Crystal  Symmetry  Theory  Mercury electric field gradient (V_zz) [×10²¹ V/m²]  Asymmetry parameter η of the Hg EFG tensor  Magnitude of the Hg quadrupole coupling constant [MHz]  Highest Hg NQR frequency [MHz]
rhombohedral HgBiAs  R3m, #160  r²SCAN+rVV10  -5.58  0.00  52.2  26.1